First-principles data

Compound, System, Method, Remark, Result
"amorphous multicomponent oxide with In, Ga and Zn cations in a mole ratio of 1:4:1", "Ga atom (bonded to 4 O and 1 H; to 4 O without the defect; 1.71 Å from the defect) at an O vacancy holding one H (charge +1; as H on metal; the missing O was bonded to 3 Ga; nearest metals Ga at 1.7 Å, Ga at 1.9 Å, Ga at 2.4 Å, Ga at 3.6 Å and Ga at 3.8 Å)", LAK on r2SCAN geometries, such values missed their lab check; a learned potential made the glass, C_Q(⁷¹Ga) -29.8 MHz
amorphous Ga2O3, "Ga atom (bonded to 4 O at 1.83 to 1.91 Å) (the lower in coupling of 2 such), defect-free, quenched sample 6", HSE06 on r2SCAN geometries, such values missed their lab check; a learned potential made the glass, C_Q(⁷¹Ga) 24.9 MHz
non-crystalline Ga-Zn oxide of metal composition Ga:Zn = 5:1, "Ga atom (bonded to 4 O at 1.82 to 1.96 Å), undefected host, quenched structure no. 6", DFT (r2SCAN), such values missed their lab check; a learned potential made the glass, C_Q(⁷¹Ga) -32.9 MHz; asymmetry parameter η of the electric field gradient tensor 0.83
non-crystalline In-Ga oxide of metal composition In:Ga = 1:5, "Ga atom (bonded to 4 O; 1.75 Å from the defect) at an O vacancy (charge +2; the missing O was bonded to 1 In and 2 Ga; nearest metals Ga at 1.7 Å, Ga at 2.3 Å, In at 2.5 Å, Ga at 3.0 Å and Ga at 3.2 Å)", LAK on r2SCAN geometries, such values missed their lab check; a learned potential made the glass, C_Q(⁷¹Ga) 11.1 MHz
"amorphous multicomponent oxide with In, Ga and Zn cations in a mole ratio of 2:3:1", "Ga atom (bonded to 5 O at 1.81 to 2.00 Å), undefected host, quenched structure no. 3", HSE06 on r2SCAN geometries, such values missed their lab check; a learned potential made the glass, C_Q(⁷¹Ga) -12.9 MHz
"amorphous multicomponent oxide with In, Ga and Zn cations in a mole ratio of 3:2:1", "Ga atom (bonded to 4 O; 3.23 Å from the defect) at an O vacancy holding one H (charge +1; as H on metal; the missing O was bonded to 1 In, 1 Ga and 1 Zn; nearest metals Ga at 1.7 Å, In at 2.0 Å, Zn at 3.2 Å, Ga at 3.2 Å and In at 3.7 Å)", HSE06 on r2SCAN geometries, such values missed their lab check; a learned potential made the glass; includes a lasting rearrangement of the glass, C_Q(⁷¹Ga) 17.3 MHz
non-crystalline Ga-Zn oxide of metal composition Ga:Zn = 2:1, "Ga atom (bonded to 5 O; to 4 O without the defect; 3.70 Å from the defect) at interstitial H (charge -1; as a hydroxyl; nearest metals Ga at 2.4 Å, Zn at 2.5 Å, Zn at 2.7 Å, Ga at 3.2 Å and Ga at 3.2 Å)", HSE06 on r2SCAN geometries, such values missed their lab check; a learned potential made the glass; metals trap two of the electrons, C_Q(⁷¹Ga) -20.6 MHz
"amorphous multicomponent oxide with In, Ga and Zn cations in a mole ratio of 1:3:2", "Ga atom (bonded to 4 O; 3.29 Å from the defect) at interstitial H (charge +1; as a hydroxyl; nearest metals Ga at 2.4 Å, In at 2.6 Å, Ga at 2.7 Å, Zn at 2.9 Å and Ga at 3.2 Å)", LAK on r2SCAN geometries, such values missed their lab check; a learned potential made the glass, C_Q(⁷¹Ga) 13.4 MHz
non-crystalline Ga-Zn oxide of metal composition Ga:Zn = 1:5, "Ga atom (bonded to 4 O; 3.82 Å from the defect) at an O vacancy holding one H (charge +1; as H on metal; the missing O was bonded to 1 Ga and 3 Zn; nearest metals Zn at 1.9 Å, Ga at 2.0 Å, Zn at 2.0 Å, Zn at 2.4 Å and Zn at 3.1 Å)", DFT (r2SCAN), such values missed their lab check; a learned potential made the glass, C_Q(⁷¹Ga) 18.6 MHz; asymmetry parameter η of the electric field gradient tensor 0.43
non-crystalline Ga-Zn oxide of metal composition Ga:Zn = 1:1, "Ga atom (bonded to 4 O; 3.11 Å from the defect) at interstitial H (charge +1; as a hydroxyl; nearest metals Ga at 2.4 Å, Zn at 2.6 Å, Ga at 2.7 Å, Zn at 2.9 Å and Ga at 3.1 Å)", LAK on r2SCAN geometries, such values missed their lab check; a learned potential made the glass, C_Q(⁷¹Ga) 8.8 MHz
amorphous InGaZnO4, "Ga atom (bonded to 4 O; 2.78 Å from the defect) at an O vacancy holding one H (charge -1; as H on metal; the missing O was bonded to 2 In and 1 Zn; nearest metals In at 1.8 Å, In at 1.9 Å, Zn at 2.2 Å, Ga at 2.8 Å and Ga at 3.0 Å)", LAK on r2SCAN geometries, "such values missed their lab check; a learned potential made the glass; the structure isn't a minimum in HSE06; it may ionize in a larger cell; metals trap two of the electrons, and in HSE06 such forms are almost never as stable as charge +1", C_Q(⁷¹Ga) -8.7 MHz
non-crystalline In-Ga oxide of metal composition In:Ga = 1:2, "Ga atom (bonded to 4 O; 3.69 Å from the defect) at an O vacancy holding two H (charge +2; as one H on metal and a hydroxyl; the missing O was bonded to 2 In and 1 Ga; nearest metals Ga at 1.9 Å, In at 2.7 Å, Ga at 3.0 Å, Ga at 3.2 Å and In at 3.4 Å)", DFT (r2SCAN), such values missed their lab check; a learned potential made the glass, C_Q(⁷¹Ga) -16.2 MHz; asymmetry parameter η of the electric field gradient tensor 0.75
"amorphous multicomponent oxide with In, Ga and Zn cations in a mole ratio of 2:1:3", "Ga atom (bonded to 4 O; 3.54 Å from the defect) at an O vacancy with one H 3.7 Å away (charge +1; as H on metal; the missing O was bonded to 3 In and 2 Zn; the metals nearest to the vacant site are Zn at 2.2 Å, In at 2.2 Å, In at 2.3 Å, In at 2.5 Å and Zn at 2.5 Å)", DFT (r2SCAN), such values missed their lab check; a learned potential made the glass, C_Q(⁷¹Ga) -18.5 MHz; asymmetry parameter η of the electric field gradient tensor 0.44
amorphous In-Ga-Zn oxide (In:Ga:Zn = 5:1:6), "Ga atom (bonded to 4 O; 3.88 Å from the defect) at an O vacancy with one H 2.7 Å away (charge -1; as H on metal; the missing O was bonded to 2 In and 2 Zn; the metals nearest to the vacant site are In at 1.7 Å, Zn at 1.9 Å, In at 2.0 Å, Zn at 2.7 Å and Ga at 3.6 Å)", LAK on r2SCAN geometries, "such values missed their lab check; a learned potential made the glass; it may ionize in a larger cell; metals trap two of the electrons, and in HSE06 such forms are almost never as stable as charge +1", C_Q(⁷¹Ga) 7.4 MHz
"amorphous multicomponent oxide with In, Ga and Zn cations in a mole ratio of 1:2:1", "Ga atom (bonded to 5 O at 1.84 to 2.04 Å), undefected host, quenched structure no. 5", HSE06 on r2SCAN geometries, such values missed their lab check; a learned potential made the glass, C_Q(⁷¹Ga) -16.3 MHz
non-crystalline In-Ga oxide of metal composition In:Ga = 3:1, "Ga atom (bonded to 4 O; 3.69 Å from the defect) at interstitial H (charge -1; as H on metal; nearest metals In at 1.7 Å, In at 2.1 Å, In at 2.9 Å, Ga at 3.0 Å and In at 3.6 Å)", HSE06 on r2SCAN geometries, such values missed their lab check; a learned potential made the glass; usually not the lowest form at this charge; includes a lasting rearrangement of the glass, C_Q(⁷¹Ga) -21.9 MHz
"amorphous multicomponent oxide with In, Ga and Zn cations in a mole ratio of 4:1:1", "Ga atom (bonded to 4 O; 3.86 Å from the defect) at an O vacancy holding one H (charge +1; as H on metal; the missing O was bonded to 3 In; nearest metals In at 2.1 Å, In at 2.2 Å, In at 2.9 Å, In at 3.7 Å and In at 3.7 Å)", HSE06 on r2SCAN geometries, such values missed their lab check; a learned potential made the glass, C_Q(⁷¹Ga) 22.5 MHz
non-crystalline Ga-Zn oxide of metal composition Ga:Zn = 1:2, "Ga atom (bonded to 4 O at 1.81 to 1.90 Å), undefected host, quenched structure no. 6", HSE06 on r2SCAN geometries, such values missed their lab check; a learned potential made the glass, C_Q(⁷¹Ga) 17.4 MHz
non-crystalline In-Ga oxide of metal composition In:Ga = 1:1, "Ga atom (bonded to 4 O at 1.84 to 1.89 Å), undefected host, quenched structure no. 7", HSE06 on r2SCAN geometries, such values missed their lab check; a learned potential made the glass, C_Q(⁷¹Ga) 15.9 MHz